Calculated properties

Compound	System	Functional	Work function [eV]
ordered Hf0.5Zr0.5S2	neutral S vacancy (next to 2 Hf and 1 Zr) in a sheet, 36-atom cell	PBE	5.1